Computed values

Formula  System  Method  Remark  Transition-state energy relative to that on the clean surface, both referenced to the gas phase [eV]
decomposition of CH3CH2OH* to CH2CH2OH* + H* on the (0001) surface of ruthenium precovered with ethylbenzene at 1.3 molecules per square nanometer  1.59 nm² cell, PhEt: ethylbenzene  optB88-vdW//rev-vdW-DF2  the same calculation in rev-vdW-DF2 missed its lab check on clean surfaces' barriers; the clean surface's cell may differ in width  0.34
the reaction HCOOH* → HCOO* + H* on Mo(110) precovered with 5.3 Cl per nm²  1.12 nm² cell  rev-vdW-DF2  this method missed its lab check on clean surfaces' barriers; the barrier may be too high, as the path starts above the reactants' lowest state; the layer rearranges into a higher form than its reference, and a lower one may exist  0.63
SiH_ads → H_ads + Si_ads on Si-precovered Rh(211), with 20.6 × 10^14 Si atoms/cm² already on the surface  cell cross-section 1.07 nm^2  r²SCAN+rVV10//rev-vdW-DF2  the same calculation in rev-vdW-DF2 missed its lab check on clean surfaces' barriers; the layer has a lower arrangement that the search missed; the barrier may be too high, as the path starts above the reactants' lowest state; counts from the reactant's rearranged layer; the top may be too high, as its layer is in a higher form than the reactant's; a lower path, on which other bonds change too, may exist; the slab's lower magnetic state isn't used  3.57